{"compound": "cesium actinium yttrium sulfide Cs2AcYS4", "space_group": "P2/m", "system": "As substituting for S (As_S) (next to 2 Ac and 1 Y), 1 out of 16", "method": "r2SCAN meta-GGA", "cell parameter a [Å]": 7.472, "b lattice parameter [Å]": 4.274, "unit cell dimension c [Å]": 8.509, "doped-site bond distance d_avg, averaged over the 3 nearest neighbours [Å]": 3.067, "change in cell volume per atom [%]": 0.949}
{"compound": "Cd5Hg3Se2Te6", "space_group": "Pmm2", "system": "Br substituting for Te (site 2 of 4), 1 in 12", "method": "r2SCAN meta-GGA", "cell parameter a [Å]": 4.634, "b lattice parameter [Å]": 18.41, "unit cell dimension c [Å]": 6.405, "doped-site bond distance d_avg, averaged over the 4 nearest neighbours [Å]": 3.111, "change in cell volume per atom [%]": 1.172}
{"compound": "YNb2Al4 intermetallic", "space_group": "I4/mmm", "method": "r2SCAN meta-GGA", "cell parameter a [Å]": 6.891, "unit cell dimension c [Å]": 5.463}
{"compound": "magnesium nickel boride Mg2Ni3B", "space_group": "R-3m", "system": "Al substituting for Ni (Al_Ni), 1 out of 12", "method": "r2SCAN meta-GGA", "cell parameter a [Å]": 4.850, "unit cell dimension c [Å]": 10.40, "doped-site bond distance d_avg, averaged over the 12 nearest neighbours [Å]": 2.584, "change in cell volume per atom [%]": 2.132}
{"compound": "Mg2Cu3Ga", "space_group": "P63/mmc", "method": "r2SCAN meta-GGA", "cell parameter a [Å]": 5.052, "unit cell dimension c [Å]": 7.880, "mass density [g/cm³]": 5.892, "mean nearest-neighbour distance [Å]": 2.585, "average distance d_avg from Mg to the 16 nearest atoms [Å]": 2.947}
{"compound": "InGa2PAs2", "space_group": "Cm", "method": "r2SCAN meta-GGA", "cell parameter a [Å]": 13.45, "b lattice parameter [Å]": 4.047, "unit cell dimension c [Å]": 5.754}
{"compound": "strontium cadmium arsenide SrCd2As2", "space_group": "P-3m1", "system": "In substituting for Cd (In_Cd), 1 out of 12", "method": "r2SCAN meta-GGA", "cell parameter a [Å]": 4.523, "unit cell dimension c [Å]": 7.401, "doped-site bond distance d_avg, averaged over the 4 nearest neighbours [Å]": 2.757, "change in cell volume per atom [%]": 1.085}
{"compound": "DyPtSb", "space_group": "F-43m", "system": "Pb substituting for Sb, 1 in 8", "method": "DFT (PBEsol)", "cell parameter a [Å]": 6.553, "doped-site bond distance d_avg, averaged over the 4 nearest neighbours [Å]": 2.875, "change in cell volume per atom [%]": 0.773}